amorphous HfO2 with 6.7 OH per nm², (cyclopentadienyl)tris(dimethylamido)hafnium adsorbed on a full inhibitor layer of aniline (bound by aniline + OH* → C6H6N* + H2O; 4.2 per nm²), less one molecule per cell,, 1.19 nm² cell | optB88-vdW//r²SCAN+rVV10 (remark: not checked against measurements; one patch of a glass that a learned potential made) | ΔE_ads for the molecularly adsorbed state (negative = stable) -1.07 eV
bare Ru(0001) slab, (1-ethyl-1,4-cyclohexadiene)(ethylbenzene)ruthenium adsorbed on a full inhibitor layer of ethanol (bound by EtOH → C2H5O* + ½ H2; 5.7 per nm²), less one molecule per cell,, 1.57 nm² surface unit cell | rev-vdW-DF2//r²SCAN+rVV10 (remark: not checked against measurements; the inhibitors move aside, over an unknown barrier) | ΔE_ads for the molecularly adsorbed state (negative = stable) -0.55 eV
bare Cu(111) slab, tricarbonyl(trimethylenemethane)ruthenium adsorbed on a full inhibitor layer of diethyl sulfide (bound by Et2S → C4H9S* + ½ H2; 2.7 per nm²), less one molecule per cell,, 1.48 nm² surface unit cell | r²SCAN+rVV10 (remark: not checked against measurements; the inhibitors move aside, over an unknown barrier) | ΔE_ads for the molecularly adsorbed state (negative = stable) -0.88 eV
amorphous SiO2 with 4.1 OH per nm², MoO2Cl2 adsorbed on a full inhibitor layer of 1,3-diisopropylimidazol-2-ylidene (bound by IiPr + H* → C9H17N2*; 0.7 per nm²), 1.45 nm² cell | HSE06-D3(BJ)//r²SCAN+rVV10 (remark: not checked against measurements; one patch of a glass that a learned potential made; the slab has a lower form) | ΔE_ads for the molecularly adsorbed state (negative = stable) -1.65 eV
a-Al2O3 with a surface OH coverage of 7.2 per nm², bis(cyclopentadienyl)dihydridomolybdenum adsorbed on a full inhibitor layer of (dimethylamino)trimethylsilane (bound by SiMe3(NMe2) + H* → SiC3H9* + C2H7N; 2.7 per nm²), less one molecule per cell,, 1.11 nm² surface unit cell | rev-vdW-DF2//r²SCAN+rVV10 (remark: not checked against measurements; one patch of a glass that a learned potential made; the slab has a lower form) | ΔE_ads for the molecularly adsorbed state (negative = stable) -0.78 eV
bare cubic TaN(100), distorted, HfI4 adsorbed, 1.54 nm² surface unit cell | optB88-vdW//r²SCAN+rVV10 (remark: not checked against measurements; a structure isn't fully relaxed; its electronic state is in doubt; the ideal slab's distortion is peculiar to this cell) | ΔE_ads for the molecularly adsorbed state (negative = stable) -4.07 eV
Cu2O(100) with bridging OH at an areal density of 5.6/nm², standing in for copper's native oxide, H2 adsorbed on a full inhibitor layer of acetic acid (bound by AcOH + OH* → C2H3O2* + H2O; 5.6 per nm²), 1.43 nm² surface unit cell | optB88-vdW//r²SCAN+rVV10 (remark: r2SCAN+rVV10 missed its lab check on layers' densities and losses; the reference surface relaxed to a lower form) | ΔE_ads for the molecularly adsorbed state (negative = stable) -0.06 eV
amorphous MoO3 with 4.1 OH per nm² (a model of molybdenum's native oxide), MoO2Cl2 adsorbed on a full inhibitor layer of butylphosphonic acid (bound by BuPO3H2 + OH* → PC4H10O3* + H2O; 3.4 per nm²), less one molecule per cell,, 1.46 nm² cell | r²SCAN+rVV10 (remark: not checked against measurements; one patch of a glass that a learned potential made; the reference layer relaxed to a lower form) | ΔE_ads for the molecularly adsorbed state (negative = stable) -0.68 eV
bare Mo(110) slab, MoCl5 adsorbed on a full inhibitor layer of thiophene (bound by thiophene → C4H4S*; 2.6 per nm²), less one molecule per cell,, 1.54 nm² surface unit cell | rev-vdW-DF2//r²SCAN+rVV10 (remark: not checked against measurements) | ΔE_ads for the molecularly adsorbed state (negative = stable) -3.54 eV
amorphous Si3N4 film surface with NH2 and NH site densities of 4.3 and 4.3 nm⁻², respectively, (ethylcyclopentadienyl)(pyrrolyl)ruthenium adsorbed on a full inhibitor layer of acetylacetone (enol) (bound by Hacac + NH2* → C5H7O2* + NH3; 3.4 per nm²), less one molecule per cell,, 1.16 nm² surface unit cell | HSE06-D3(BJ)//r²SCAN+rVV10 (remark: not checked against measurements; one patch of a glass that a learned potential made; the slab has a lower form) | ΔE_ads for the molecularly adsorbed state (negative = stable) -0.81 eV
bare W(110) slab, tetrakis(dimethylamido)hafnium adsorbed on a full inhibitor layer of benzaldehyde (bound by benzaldehyde → C7H5O* + ½ H2; 2.0 per nm²), 1.48 nm² surface unit cell | optB88-vdW//r²SCAN+rVV10 (remark: not checked against measurements) | ΔE_ads for the molecularly adsorbed state (negative = stable) -0.95 eV
TiN (100), bare, dicarbonyl(methylcyclopentadienyl)(nitrosyl)molybdenum adsorbed on a full inhibitor layer of acetic acid (bound by AcOH → C2H3O2* + ½ H2; 5.6 per nm²), less one molecule per cell,, 1.78 nm² surface unit cell | rev-vdW-DF2//r²SCAN+rVV10 (remark: not checked against measurements; its electronic state is in doubt) | ΔE_ads for the molecularly adsorbed state (negative = stable) -0.97 eV
hydroxylated m-ZrO2(-111) slab carrying 4.5 bridging OH per nm², HfCl4 adsorbed, 1.33 nm² surface unit cell | ωB97M-V//r²SCAN+rVV10 (remark: not checked against measurements; includes a rearrangement of the surface) | ΔE_ads for the molecularly adsorbed state (negative = stable) -3.70 eV
bare Co(0001) slab, acetic acid adsorbed, 0.84 nm² surface unit cell | RPBE//r²SCAN+rVV10 (remark: not checked against measurements) | ΔE_ads for the molecularly adsorbed state (negative = stable) -0.08 eV
a-TiO2 with a surface OH coverage of 4.1 per nm², MoO2Cl2 adsorbed on a full inhibitor layer of ethanol (bound by EtOH + OH* → C2H5O* + H2O; 4.1 per nm²), less one molecule per cell,, 1.46 nm² surface unit cell | HSE06-D3(BJ)//r²SCAN+rVV10 (remark: not checked against measurements; one patch of a glass that a learned potential made) | ΔE_ads for the molecularly adsorbed state (negative = stable) -1.52 eV